Calculated properties

Within rev-vdW-DF2, CCHCH(O)CHCHC(ads) on Ru(10-15) is found to have a net Bader charge on the adsorbate of -1.65 e, a work function change on adsorption (one adsorbate per 1.35 nm²) of -0.19 eV and a highest harmonic wavenumber of the adsorbate of 2989 cm-1.